Crystal; Symmetry; Functional; Remark; Magnetization M [Bohr magnetons per atom]
hexagonal La2In3N5; P6_3/mmc, no. 194; DFT (r2SCAN); -; 0.00
monoclinic Y2NiSiO6; C2/c, no. 15; r²SCAN+U; the magnetic order is undecided; 0.20
orthorhombic CrMo2BO6; Pnma, no. 62; r²SCAN+U; -; 0.00
ZnAuF3; P-1; DFT (r2SCAN); -; 0.00
BiI3-type AsI3; -; DFT (r2SCAN); -; 0.00
cubic TiSn3Sb5; P-43n, no. 218; DFT-PBEsol; -; 0.00
Al2SbAs; I-42d; DFT (r2SCAN); -; 0.00
rhombohedral AgBiTe2; R-3m, no. 166; r²SCAN+rVV10; -; 0.00
triclinic RbPO3; P1, no. 1; DFT (r2SCAN); -; 0.00
tetragonal LiInPo2; P-4m2, no. 115; DFT (r2SCAN); -; 0.00
K2Na4PI3; P-3m1; DFT (r2SCAN); -; 0.00
hexagonal NaRh2NbO6; P6_3/m, no. 176; DFT (r2SCAN); -; 0.00
FeScSe3; P-6m2; r²SCAN+rVV10; -; 0.00
Be2AlPN4; Pmn21; r²SCAN+rVV10; -; 0.00
rhombohedral Er2Fe14Co3; R-3m, no. 166; DFT (r2SCAN); 4f moments left out; 2.18
Si4C4HF; P3m1; DFT (r2SCAN); -; 0.00
orthorhombic CuCrTiO4; C222_1, no. 20; r²SCAN+U; -; 0.43
orthorhombic ordered In0.4Al0.6N; Cmc2_1, no. 36; DFT (r2SCAN); -; 0.00
tetragonal ZrTi2Nb; P4/mmm, no. 123; DFT (r2SCAN); -; 0.00
ScGeNbO6; P42nm; DFT (r2SCAN); -; 0.00
Sr3Y2Si3; Pc; DFT (r2SCAN); the magnetic order is undecided; 0.06
orthorhombic ordered Sr0.5Ca0.5GeO3; Pmn2_1, no. 31; DFT (r2SCAN); -; 0.00
tetragonal Mn2Ga6P; P4/mmm, no. 123; DFT (r2SCAN); -; 0.00
Mn2MoO6; P2/c; r²SCAN+U; -; 0.89